Simulation summary

Crystal; System; Method; Remark; O 1s XPS binding energy shift vs. the mean over O atoms in the defect-free film [eV]
low-density amorphous InGaZnO4 (4.75 g/cm³); "O atom (neighbours Ga at 1.89 Å (which has 4 O), Zn at 2.00 Å (2 O), Zn at 2.13 Å (4 O), In at 2.21 Å (5 O); 2.5 Å from the defect) at an O vacancy (charge 0; the missing O was bonded to 2 In and 1 Zn; nearest metals Zn at 1.6 Å, In at 1.9 Å, In at 2.5 Å, Ga at 3.0 Å and Ga at 3.5 Å)"; LAK ΔSCF on r2SCAN geometries; "not checked against measurements; a learned potential made the glass"; 0.18